{"compound": "B3AlN4", "space_group": "P3m1", "method": "DFT-PBEsol", "remark": "without LO-TO splitting", "top zone-centre optical mode [cm⁻¹]": 1204}
{"compound": "cubic antiperovskite MgCNi₃", "method": "PET-OMAD-S (machine-learned potential)", "remark": "without LO-TO splitting", "top zone-centre optical mode [cm⁻¹]": 619}